DFT results

We ran r2SCAN on a neutral Rb vacancy (7-fold site) in Rb3LuP2O8 (P-3m1) (42-atom cell, from the pure elements) and found that its E_f is 4.68 eV. When a Hᵢ[0] center in In₄NP₂As (Pmm2, No. 25) (32 atoms per supercell, pure elements as reference) is calculated with HSE06 (remark: doubtful: it includes the strain energy of another functional's geometry), the E_f is 0.47 eV. When a Ca(W)[0] center in Sr₂CaWN₄ (Pmn2₁, No. 31) (32 atoms per supercell, pure elements as reference) is calculated with HSE06, the E_f is 8.67 eV. We ran r2SCAN on a Va(Hf)[0] center in La₂Hf₃O₉ (I23, No. 197) (28 atoms per supercell, pure elements as reference) and found that its E_f is 15.48 eV. When a Va(Ir)[0] center (9-fold site) in ScTiIr (P31m, No. 157) (27 atoms per supercell, pure elements as reference) is calculated with LDA, the E_f is 4.29 eV. When a Zn(Sc)[0] center in Sc₂RhZn (Fm-3m, No. 225) (32 atoms per supercell, pure elements as reference) is calculated with r2SCAN, the E_f is 1.06 eV. When a Va(Sr)[0] center in SrPd₂InSi (P4/nmm, No. 129) (30 atoms per supercell, pure elements as reference) is calculated with r2SCAN+D3(BJ), the E_f is 3.66 eV. When a Va(N)[0] center (site 3 of 6) in ZrTi₄NbN₆ (P3m1, No. 156) (48 atoms per supercell, pure elements as reference) is calculated with r2SCAN (remark: doubtful: the cells may differ in a second way, such as a distortion that only some of them made, so their differences needn't come from the stated change), the E_f is 3.03 eV. We ran PBEsol on a neutral C vacancy (4-fold site) in ZrSiC2 (P3m1) (36-atom cell, from the pure elements) and found that its E_f is 0.48 eV. When a Va(Sc)[0] center (site 1 of 4) in Sc₇Ga₃N₂ (Cmmm, No. 65) (24 atoms per supercell, pure elements as reference) is calculated with LDA (remark: doubtful: it includes the strain energy of another functional's geometry), the E_f is 3.15 eV. We ran r2SCAN on an Ir(V)[0] center in Y₂VIr₃ (R-3m, No. 166) (24 atoms per supercell, pure elements as reference) and found that its E_f is 0.64 eV. When a Se(S)[0] center (site 5 of 5) in HfSn₃S₅Se₃ (Pm, No. 6) (36 atoms per supercell, pure elements as reference) is calculated with HSE06+D3(BJ) (remark: doubtful: it includes the strain energy of another functional's geometry), the E_f is 0.23 eV. We ran BEEF-vdW on a Va(Sr)[0] center in SrVP₂O₈ (C2/m, No. 12) (48 atoms per supercell, pure elements as reference) (remark: doubtful: it includes the strain energy of another functional's geometry) and found that its E_f is 8.21 eV. When a Va(As)[0] center (site 1 of 3) in In₆GaP₄As₃ (Cm, No. 8) (28 atoms per supercell, pure elements as reference) is calculated with r2SCAN+D3(BJ)-ATM (remark: doubtful: it includes the strain energy of another functional's geometry), the E_f is 3.11 eV. We ran LDA on a La(Y)[0] center in LaYInGa (P4mm, No. 99) (32 atoms per supercell, pure elements as reference) (remark: doubtful: it includes the strain energy of another functional's geometry) and found that its E_f is 0.14 eV. We ran PET-OMat-S (machine-learned potential) on a neutral Sn vacancy in Pd3Sn2S2 (I213) (28-atom cell, from the pure elements) and found that its E_f is 1.32 eV.